First-principles data

borosilicate glass with four B to 15 Si (modelled as Si30B8O72), one H2O molecule, at one cell's lowest site, centred 2.08 Å from the nearest atom of the undisturbed glass, closest contact O to B 1.71 Å by r2SCAN+rVV10 (remark: not checked against measurements; the glass is a bond-switching model) -> binding energy of the dissolved species in the host (free gas as zero, negative if bound) -0.58 eV, ZPE term in the dissolution energy 0.15 eV
an extra Ge atom in amorphous sp²-bonded BN, charge +2, Fermi level at mid-gap, mean over cells' lowest sites by r2SCAN+rVV10 on r2SCAN geometries (remark: not checked against measurements; the glass is a bond-switching model; the glass settled further in some cells) -> solution energy with respect to elemental bulk Ge 1.02 eV, dissolution energy with respect to a free Ge atom -3.04 eV
HfC [Fm-3m], Si interstitial (Siᵢ) by RPBE on r2SCAN geometries (remark: not checked against measurements) -> Si defect formation energy (reference: elemental bulk Si) 5.48 eV
Mo₂C [Pbcn], O at a vacancy trap on the C sublattice, O next to 6 Mo, including the vacancy's formation, O taken from O2 gas, removed C referred to the pure element by RPBE on rescaled r2SCAN geometries (remark: not checked against measurements) -> heat of solution without zero-point correction -0.16 eV, energy of solution corrected for zero-point vibrations using r2SCAN frequencies -0.14 eV
Ti [P63/mmc], Ar trapped at a vacancy, Ar next to 12 Ti, including the vacancy's formation, Ar taken from Ar gas by r2SCAN+rVV10 on rescaled r2SCAN geometries (remark: not checked against measurements) -> heat of solution without zero-point correction 5.79 eV, energy of solution corrected for zero-point vibrations using r2SCAN frequencies 5.81 eV
WSi2 [I4/mmm], Sc on Si's site, rich limits set by the pure elements or spontaneous vacancies, ignoring other compounds by PBEsol on r2SCAN geometries (remark: not checked against measurements; may not be converged with the cell's size) -> heat of solution of bulk scandium at the W-rich limit 0.74 eV, heat of solution of bulk scandium at the Si-rich limit 1.41 eV
HfB₂ [P6/mmm], Rh interstitial (Rhᵢ) by PBEsol on r2SCAN geometries (remark: not checked against measurements; may not be converged with the cell's size; it pushes an atom of B off its site) -> Rh defect formation energy (reference: elemental bulk Rh) 8.38 eV
WC [P-6m2], P at a vacancy trap on the C sublattice, P next to 6 W and 8 C, including the vacancy's formation, P taken from P2 gas, removed C referred to the pure element by r2SCAN (remark: not checked against measurements) -> heat of solution without zero-point correction 0.17 eV, ZPE-corrected solution energy 0.24 eV
TaN [P-62m], Pd on Ta's site, the lowest of the inequivalent sites, rich limits set by the pure elements or spontaneous vacancies, ignoring other compounds by RPBE on r2SCAN geometries (remark: not checked against measurements; may not be converged with the cell's size) -> heat of solution of bulk palladium at the Ta-rich limit 3.45 eV, heat of solution of bulk palladium at the N-rich limit 1.48 eV
TiB₂ [P6/mmm], Sc substitutional on Ti (Sc_Ti), rich limits set by the pure elements or spontaneous vacancies, ignoring other compounds by PBEsol on r2SCAN geometries (remark: not checked against measurements; may not be converged with the cell's size) -> heat of solution of bulk scandium at the Ti-rich limit 0.65 eV, heat of solution of bulk scandium at the B-rich limit -2.74 eV
RhSi [Pnma], Pd substitutional on Si (Pd_Si) by r2SCAN (remark: not checked against measurements) -> solution energy of Pd relative to bulk Pd and bulk Si 3.04 eV
NbAl₃ [I4/mmm], Sn substitutional on Nb (Sn_Nb) by r2SCAN (remark: not checked against measurements) -> solution energy of Sn relative to bulk Sn and bulk Nb 5.02 eV